Computed values

- ScBiFe2O6 (Amm2): r²SCAN+rVV10 (remark: not the ground state) largest local spin magnetic moment μ_spin 3.829 μ_B
- orthorhombic lanthanum yttrium oxide, Ta(Y) defect, 1 out of 8: r2SCAN (remark: doubtful) largest local spin magnetic moment μ_spin 0.781 μ_B
- CaV3O8(110) (C2/m), 9.3 Å thin film: LDA+U largest local spin magnetic moment μ_spin 0.949 μ_B
- Ga2B4As3Sb3 (P3m1), V(As)⁰ defect (next to 1 B), simulation box of 36 atoms: rSCAN largest local spin magnetic moment μ_spin 0.323 μ_B
- CaWO4 (calcium tungsten oxide) (C2/c), Re(W) defect, 1 out of 4: r2SCAN (remark: doubtful: the result may have an error that comes from the set-up or the analysis) largest local spin magnetic moment μ_spin 0.419 μ_B
- ZrTiMoO6 (P1): r2SCAN largest local spin magnetic moment μ_spin 0.953 μ_B
- AlSCl, V(Al)⁰ defect in a sheet, simulation box of 36 atoms: LDA largest local spin magnetic moment μ_spin 0.936 μ_B
- TlCrO2Cl2 (Pmm2), two-dimensional crystal, 1L nanosheet: LDA largest local spin magnetic moment μ_spin 2.948 μ_B
- MnTeMoO6, two-dimensional crystal: PBEsol largest local spin magnetic moment μ_spin 4.193 μ_B
- AlPS4 (C2/m), neutral P interstitial, 48-atom cell: r²SCAN+rVV10 (remark: doubtful: the result may have an error that comes from the set-up or the analysis) largest local spin magnetic moment μ_spin 0.246 μ_B
- LaIrSbO6 (P312): r2SCAN largest local spin magnetic moment μ_spin 0.539 μ_B
- CsLiMnTe2 (I-4m2): r2SCAN (remark: not the ground state) largest local spin magnetic moment μ_spin 4.554 μ_B
- TiVO4 (C2/m), (001) surface, 6.2 Å film: MVS largest local spin magnetic moment μ_spin 0.947 μ_B
- Gd3CuSnS7 (P63): BEEF-vdW largest local spin magnetic moment μ_spin 6.740 μ_B
- Ba2PoMnO6 (Fm-3m), (110) surface, 5.8 Å film: PBEsol+SOC (remark: not the ground state) largest local spin magnetic moment μ_spin 2.499 μ_B, maximum absolute m_orb over all atomic sites 0.010 μ_B
- LaNiO6I (P312), (11-20) surface, 10.4 Å film: SOGGA largest local spin magnetic moment μ_spin 0.740 μ_B